DFT results

Formula, Case, Theory, Remark, Charge state stable throughout the band gap of amorphous InGaZnO₄ [e]
V_O–F complex near the a-HfO₂/a-InGaZnO₄ interface, "depth in a-InGaZnO₄ = 1.0 Å, relative to interface 1", HISS, one site in one model; shallow levels aren't counted; includes a wider rearrangement of the stack, 1